DFT results

crystal; space group; case; method; theoretical band gap [eV]
Cr1 Li2 O4 Rb1; I-42m; spins alternating (110) planes; HSE06 hybrid DFT; 2.59